Crystal	Space group	System	Theory	Remark	Result
GaAl₃PAs₃	Amm2	biaxially strained by -3% in the (001) plane	r2SCAN meta-GGA	-	volume 21 Å3/atom
tantalum tetratelluride	P4/mcc	[110]–[001] shear strain: +3.38%	DFT (PBEsol)	without LO-TO splitting	highest-frequency Γ mode without LO–TO splitting 182 cm-1
Ti₃Mn₂Pd	P4/mmm	-	SevenNet-0 (machine-learned potential)	-	formation enthalpy -0.5 eV atom⁻¹
Nb₃Cu₂Al	P4/mmm	-	DFT-LDA	-	density of states N(E) averaged over approximately E_F ± 0.2 eV 0.628 states/eV per atom
Y₃IrZn₂Al₃	P6̄2m	-	WC	-	calculated bandgap energy 0.0 eV
CoNi₂Cd₃	P4/mmm	with the lattice vectors of CoNi₂Ga₃	r2SCAN meta-GGA	without LO-TO splitting	highest-frequency Γ mode without LO–TO splitting 325 cm-1
Au₅InP	P4/mmm	-	PET-OMat-S (machine-learned potential)	-	Hill shear modulus 10.75 GPa; E_VRH 31.15 GPa; c11 123.0 GPa; c12 93.99 GPa; c13 93.67 GPa; c33 119.0 GPa
Cr₄Pd	Fmmm	-	r2SCAN meta-GGA	without LO-TO splitting	highest-frequency Γ mode without LO–TO splitting 306 cm-1
ScPdNi₄	F4̄3m	+1.5% [110] uniaxial strain	DFT (PBEsol)	-	density of states N(E) averaged over approximately E_F ± 0.2 eV 1.157 states/eV per atom; strain energy E_s 1.998 meV per atom; uniaxial stress σ (positive in tension) 3.348 GPa
LaYPd₂	P4/mmm	-	PBEsol+DMFT	-	maximum dynamically screened moment of a d shell in the paramagnetic state 0.017 Bohr magnetons; maximum instantaneous local moment of a d shell 0.736 Bohr magnetons; quasiparticle mass renormalisation 1.006
Hf2C	P-3m1	on the lattice of Ta2C	HSE06 hybrid DFT	-	density of states N(E) averaged over approximately E_F ± 0.2 eV 0.353 states/eV per atom; Fermi velocity averaged over the Fermi surface 4.654 10⁵ m/s
RbCrS₂	R3m	(101̄0) biaxial strain, ε_∥ = +2%, ε_⊥ = 0	PBEsol+DMFT	-	maximum dynamically screened moment of a d shell in the paramagnetic state 3.178 Bohr magnetons; maximum instantaneous local moment of a d shell 3.373 Bohr magnetons
Mg₂Nb₂O₇	C2/m	-	DFT (PBEsol)	-	static dielectric constant ε_0 19
HgI₂Cl	P1	-	PET-MAD-S 1.6+D3(BJ) (machine-learned potential)	-	B_0 10 GPa
ScAuTe₂	R3̄m	-	SevenNet-0 (machine-learned potential)	-	B_0 38 GPa
AgGa₂Ge	P4/mmm	-	OFR2	doubtful: it relaxed to a cell whose proportions differ from the given one's by over 8%	formation enthalpy 0.2 eV atom⁻¹